First-principles data

[DFT-LDA] rutile SnO₂ (101) surface, 10.7-Å-thick slab: ionisation energy = 7.33 eV [measured: SnO2 (P42/mnm): ionisation energy 7.9 eV]
[HISS] Ga₃InTeSe₃ (Cm, monoclinic), 2D form, 2L (remark: doubtful): ionisation energy = 6.05 eV